Q: What does PET-MAD-S 1.6 (machine-learned potential) give for YSb7 [No. 8] (intermediate pair)?
A: The defect pairing energy (negative when pairing is favourable) is -0.235 eV.

Q: What does r2SCAN give for a vanadium dopant on a Ti site (site 2 of 2) in beta-Bi2Ti4O11 (site fraction 1/8) (remark: doubtful: it includes the strain energy of another functional's geometry)?
A: The substitutional energy is 2.20 eV.